Q: What does r2SCAN + harmonic transition-state theory give for diffusion of interstitial S in Ti$_5$Si$_3$ (space group P6$_3$/mcm) (parallel to [001] (fastest direction), S$_2$ pressure of 1 bar, dilute-solution approximation, ignoring compound precipitation) (remark: not checked against measurements; a lower path may have been missed; beyond the dilute limit, so only a formal value)?
A: The base-10 logarithm of the permeability in atoms per meter per second at 100 °C is 20.9, the base-10 logarithm of the permeability in atoms per meter per second at 400 °C is 19.0 and the base-10 logarithm of the permeability in atoms per meter per second at 800 °C is 18.1.

Task: estimate the r2SCAN + harmonic transition-state theory result for diffusion of interstitial I in IrSi (space group Pnma) (I on the Si site with that atom kicked out in the ground state, along the fastest diffusion direction, [001], HI and H$_2$ at 1 bar each, assuming a dilute solution and no compound formation) (remark: not checked against measurements; the lowest interstitial has a host atom off its site, which may take a high barrier to reach; the small cell strains the interstitial, raising its energy; the small cell strains the saddle, raising its energy; one saddle of the network is mostly a move of host atoms, with an assumed prefactor; a lower path may have been missed; reaching this path from the most stable site may cost more).
Answer: base-10 logarithm of the permeability in atoms per meter per second at 100 °C -104.7, base-10 logarithm of the permeability in atoms per meter per second at 400 °C -50.6 and base-10 logarithm of the permeability in atoms per meter per second at 800 °C -25.5

Task: estimate the r2SCAN + harmonic transition-state theory result for diffusion of interstitial C in V$_2$N (space group P$\bar{3}$1m) (via kick-out of N by C, along the fastest direction [001], p(CH$_4$) = p(H$_2$) = 1 bar, assuming a dilute solution and no compound formation) (remark: not checked against measurements; the lowest interstitial has a host atom off its site, which may take a high barrier to reach; in the undisturbed crystal it would dissolve less, bind to vacancies more strongly and perhaps move faster; one saddle of the network is mostly a move of host atoms, with an assumed prefactor).
Answer: base-10 logarithm of the permeability in atoms per meter per second at 100 °C -19.1

Q: What does PBEsol + harmonic transition-state theory on rescaled r2SCAN geometries and vibrations give for S migration by the interstitial mechanism in Pt (space group Fm-3m) (under 1 bar of S2, as if the solution stayed dilute and no compound formed) (remark: not checked against measurements; run without spin, though r2SCAN would give the crystal moments; the small cell strains the interstitial, raising its energy; the small cell strains the saddle, raising its energy)?
A: The base-10 logarithm of the permeability in atoms per meter per second at 100 °C is -21.4, the base-10 logarithm of the permeability in atoms per meter per second at 400 °C is -4.1 and the base-10 logarithm of the permeability in atoms per meter per second at 800 °C is 4.0.

Q: What does r2SCAN+rVV10 + harmonic transition-state theory on rescaled r2SCAN geometries and vibrations give for diffusion of interstitial P in CoSi$_2$ (space group Fm$\bar{3}$m) (P_Co at rest (Co ejected), p(PH$_3$) = p(H$_2$) = 1 bar, infinite dilution, compound formation suppressed) (remark: not checked against measurements; reaching this path from the most stable site may cost more)?
A: The base-10 logarithm of the permeability in atoms per meter per second at 100 °C is -27.3, the base-10 logarithm of the permeability in atoms per meter per second at 400 °C is -4.7 and the base-10 logarithm of the permeability in atoms per meter per second at 800 °C is 6.0.